{"formula": "ZrTiV2O6", "sg": "R3", "xc": "r2SCAN+U", "computed electronic band gap [eV]": 1.3}